First-principles data

1. Y4NiMn3O12 in P-1: r2SCAN+U, quasi-harmonic to first order average linear thermal expansion coefficient at 300 K (r2SCAN+U) 8.0 ppm/°C, mean linear thermal expansion coefficient from 300 to 1000 K calculated with r2SCAN+U 9.27 ppm/°C, thermodynamic Grüneisen parameter at 300 K from r2SCAN with a Hubbard U correction 1.47, isochoric thermal pressure coefficient γ$_V$ at 300 K from r2SCAN with a Hubbard U correction 4.27 MPa/K
2. PbMn2O6 in P-31m: r2SCAN+U, quasi-harmonic to first order average linear thermal expansion coefficient at 300 K (r2SCAN+U) 6.1 ppm/°C, mean linear thermal expansion coefficient from 300 to 1000 K calculated with r2SCAN+U 7.8 ppm/°C, thermodynamic Grüneisen parameter at 300 K from r2SCAN with a Hubbard U correction 1.16, isochoric thermal pressure coefficient γ$_V$ at 300 K from r2SCAN with a Hubbard U correction 3.23 MPa/K
3. delafossite CuFeO2 in R-3m: r2SCAN+U, quasi-harmonic to first order average linear thermal expansion coefficient at 300 K (r2SCAN+U) 5.9 ppm/°C, mean linear thermal expansion coefficient from 300 to 1000 K calculated with r2SCAN+U 7.3 ppm/°C, thermodynamic Grüneisen parameter at 300 K from r2SCAN with a Hubbard U correction 0.90, isochoric thermal pressure coefficient γ$_V$ at 300 K from r2SCAN with a Hubbard U correction 2.56 MPa/K
4. VO2 in C2: r2SCAN+U, quasi-harmonic to first order average linear thermal expansion coefficient at 300 K (r2SCAN+U) 1.2 ppm/°C, mean linear thermal expansion coefficient from 300 to 1000 K calculated with r2SCAN+U 1.7 ppm/°C, thermodynamic Grüneisen parameter at 300 K from r2SCAN with a Hubbard U correction 0.52, isochoric thermal pressure coefficient γ$_V$ at 300 K from r2SCAN with a Hubbard U correction 1.43 MPa/K; vs experimental value: VO2 (monoclinic, low-temperature, P21/c): linear thermal expansion coefficient 6.4 10⁻⁶/K (290 to 335 K, average over directions)
5. Mn$_7$SiO$_{12}$ in I4$_1$/acd: r2SCAN+U, quasi-harmonic to first order average linear thermal expansion coefficient at 300 K (r2SCAN+U) 7.7 ppm/°C, mean linear thermal expansion coefficient from 300 to 1000 K calculated with r2SCAN+U 9.2 ppm/°C, thermodynamic Grüneisen parameter at 300 K from r2SCAN with a Hubbard U correction 1.41, isochoric thermal pressure coefficient γ$_V$ at 300 K from r2SCAN with a Hubbard U correction 4.10 MPa/K
6. Ni-diopside (CaNiSi$_2$O$_6$): r2SCAN+U, quasi-harmonic to first order average linear thermal expansion coefficient at 300 K (r2SCAN+U) 7.9 ppm/°C, mean linear thermal expansion coefficient from 300 to 1000 K calculated with r2SCAN+U 9.36 ppm/°C, thermodynamic Grüneisen parameter at 300 K from r2SCAN with a Hubbard U correction 1.08, isochoric thermal pressure coefficient γ$_V$ at 300 K from r2SCAN with a Hubbard U correction 2.75 MPa/K
7. CaV2(AsO4)2F2 in C2: r2SCAN+U, quasi-harmonic to first order average linear thermal expansion coefficient at 300 K (r2SCAN+U) 5.3 ppm/°C, mean linear thermal expansion coefficient from 300 to 1000 K calculated with r2SCAN+U 6.8 ppm/°C, thermodynamic Grüneisen parameter at 300 K from r2SCAN with a Hubbard U correction 0.54, isochoric thermal pressure coefficient γ$_V$ at 300 K from r2SCAN with a Hubbard U correction 1.27 MPa/K
8. NiHfF$_6$ in R$\bar{3}$: r2SCAN+U, quasi-harmonic to first order average linear thermal expansion coefficient at 300 K (r2SCAN+U) 37.0 ppm/°C, thermodynamic Grüneisen parameter at 300 K from r2SCAN with a Hubbard U correction 0.44, isochoric thermal pressure coefficient γ$_V$ at 300 K from r2SCAN with a Hubbard U correction 1.06 MPa/K, coefficient of linear thermal expansion (CLTE) in the a direction at 300 K calculated with r²SCAN+U 61.1 ppm/°C, b-axis thermal expansion coefficient at 300 K (r2SCAN+U) 61.1 ppm/°C, r2SCAN+U CTE along c at 300 K -11.1 ppm/°C
9. manganese(II) orthovanadate (Mn$_3$V$_2$O$_8$) in Cmce: r2SCAN+U, quasi-harmonic to first order average linear thermal expansion coefficient at 300 K (r2SCAN+U) 8.8 ppm/°C, mean linear thermal expansion coefficient from 300 to 1000 K calculated with r2SCAN+U 9.9 ppm/°C, thermodynamic Grüneisen parameter at 300 K from r2SCAN with a Hubbard U correction 1.10, isochoric thermal pressure coefficient γ$_V$ at 300 K from r2SCAN with a Hubbard U correction 2.91 MPa/K